Calculated properties

Formula  Space group  Case  Theory  Remark  Fermi surface area (both spin channels included) [Å⁻²]  Average carrier speed at the Fermi level [×10⁵ m/s]  Fermi-level DOS per atom [states/(eV atom)]
AlTa3C2 MAX phase  -  -  r²SCAN  not checked against measurements  3.90  4.92  0.0666
hexagonal close-packed Os  -  -  RPBE  not checked against measurements  53.9  7.89  0.624
LiBi  P4/mmm  -  TASK  not checked against measurements  30.2  16.7  0.294
NiAs-type SnIr  -  -  TASK  not checked against measurements  27.4  10.1  0.342
Al2Ti  Cmmm  with the a axis shorter than b  GGA-PBEsol  not checked against measurements  16.4  4.48  0.409
tetragonal BeTa2  I4/mcm  -  r²SCAN  not checked against measurements  25.8  4.48  0.572
tetragonal V3B2  P4/mbm  -  RPBE  not checked against measurements  22.3  4.31  0.346
CdCu2 Laves phase  P6_3/mmc  -  TASK  not checked against measurements  32.2  10.2  0.315
V3B4  Immm  -  HSE  not checked against measurements  31.0  5.79  0.295
RhPb  P6/mmm  -  TASK  not checked against measurements; the lattice has imaginary phonons at 295 K in one or more functionals  19.2  8.87  0.301
C15 Mo2Zr  Fd-3m  -  RPBE  not checked against measurements  25.3  5.89  0.548
orthorhombic V2B3  Cmcm  -  r²SCAN with spin–orbit coupling  not checked against measurements  30.2  4.38  0.393
tetragonal Ni2ScSi2  I4/mmm  -  LAK  not checked against measurements  33.5  4.68  0.714
monoclinic Mo3Al8  C2/m  -  r²SCAN with spin–orbit coupling  not checked against measurements; it has a gap in HSE06, so may be no metal  0.671  2.46  0.0329
Heusler SnCuRh2  Fm-3m  -  HSE  not checked against measurements  23.4  8.93  0.308
cubic TaC  -  -  r²SCAN  not checked against measurements  43.7  10.2  0.299